Crystal, Space group, System, expt., Theory, Remark, Result
zinc blende HgSe, -, "Va_Se⁰ defect, 32-atom simulation cell", undoped HgSe (F-43m): band gap 0.0 eV (zero-gap material), optB88-vdW, -, calculated widest band gap in the vicinity of the Fermi level 0.270 eV; calculated ε(lowest unoccupied) − ε(highest occupied) 0.270 eV
trigonal In₂GaP₃, P3m1, "Si_P defect (site 5 of 6), 16.7% Si substitution", -, DFT-PBEsol, -, calculated ε(lowest unoccupied) − ε(highest occupied) 0.000 eV
tetragonal BaSrSi₄, I4̄m2, "(100) surface, 6.7 Å thick film", -, DFT-PBEsol, -, ⟨dNN⟩ 2.622 angstrom; slab thickness between the outermost nuclei 4.647 angstrom; minimum interatomic distance 2.327 angstrom
tetragonal Si₄C, I4̄m2, "(100) surface, 3.5 Å thick film", -, DFT (r2SCAN), -, ionization potential 4.59 eV
tetragonal LaMnSi, P4/nmm, "Va_La⁰ defect, 24-atom simulation cell", -, DFT-PBE, -, density of states within about 0.4 eV of the Fermi energy 0.886 states/eV per atom; DOS spin polarization near EF -35.36 %; net μ_spin per cell 15.64 μ_B; maximum atom-resolved spin moment 2.044 μ_B
orthorhombic MgGeN₂, Pna2₁, "(100) surface, 5.5 Å thick film", -, HSE06@PBE, -, electron affinity χ 3.06 eV
orthorhombic PtSi, -, -, -, vdW-DF-cx, -, density of states within about 0.2 eV of the Fermi energy 0.230 states/eV per atom
rhombohedral CsCaH₃, R3̄m, "Va_H⁰ defect, -1% biaxial strain in the (111) plane of the ordered structure, 45-atom supercell, referenced to the pure elements", -, DFT (r2SCAN), -, defect formation enthalpy ΔHf 1.37 eV
coesite (SiO2), C2/c, "Ag substituting for Si (site 1 of 2), 1 in 8", -, DFT-PBEsol, -, net μ_spin per cell 1 μ_B; maximum atom-resolved spin moment 0.287 μ_B
zinc blende TaC, -, -, "TaC (cubic, Fm-3m): density 14.5 g/cm³ (293 K)", DFT-PBEsol, -, cell parameter a 4.794 angstrom; mass density 11.63 g/cc; ⟨dNN⟩ 2.076 angstrom; minimum interatomic distance 2.076 angstrom
orthorhombic Si₂As₂O, Cmc2₁, "(010) surface, 12.6 Å thick film", -, DFT-PBEsol, -, electron affinity χ 4.53 eV
rock-salt ZrN, Fm-3m, "(001) surface, 9.1 Å film", ZrN (Fm-3m): work function 3.9 eV, DFT (LDA), -, E_vac − EF 2.51 eV
MoAl2, P4/mmm, "W substituting for Mo, 1 in 12", -, r²SCAN+SOC, -, density of states within about 0.4 eV of the Fermi energy 0.397 states/eV per atom
LaSi2NbO8, I-4m2, -, -, DFT-PBE, -, calculated direct band gap 2.512 eV
tetragonal Cu₂As, P4/nmm, "(001) surface, 5.9 Å thick film", -, PBEsol+D3(BJ), doubtful: it includes the strain energy of another functional's geometry, surface energy σ 1.61 J/m2
monoclinic CoNiGeSi, P2₁, "(001) surface, 4.6 Å thick film", -, MACE-MPA-0 (machine-learned potential), -, surface energy σ 1.13 J/m2
GeBi2Te4, R3m, "sheet, 1 layer", -, rVV10, -, cleaving energy 0.46 J/m2
trigonal NbWS₂Se₂, P3m1, -, -, GFN1-xTB (tight binding), -, density of states within about 0.4 eV of the Fermi energy 0.542 states/eV per atom
calcite-type NaNO₃, -, "Si_N defect, 25% Si substitution", -, DFT-PBEsol, -, net μ_spin per cell 1 μ_B; maximum atom-resolved spin moment 0.246 μ_B
orthorhombic TaNbO₅, Pmm2, "Nb_Ta⁰ defect (5-fold site), 28-atom simulation cell", -, RPBE, -, calculated widest band gap in the vicinity of the Fermi level 1.472 eV; calculated ε(lowest unoccupied) − ε(highest occupied) 1.472 eV
hexagonal MoN, P6₃/mmc, "Oᵢ⁰ defect, N-rich environment, 32 atoms per supercell", -, DFT-PBE, -, defect formation enthalpy ΔHf 2.65 eV
rhombohedral ZnSiN₂, R3m, "(112̄0) surface, 7.6 Å thick film", -, DFT-PBEsol, -, ionization potential 5.56 eV
As₂S₃, -, two-dimensional crystal, -, DFT (LDA), -, ionization potential 5.72 eV
Ti₄S₄TeSe₃, -, two-dimensional crystal, -, DFT (LDA), doubtful, ionization potential 5.78 eV